Calculated properties

CdClSbSe2 (space group C2/m); r²SCAN+D3(BJ)-ATM; m_e* 0.28 mₑ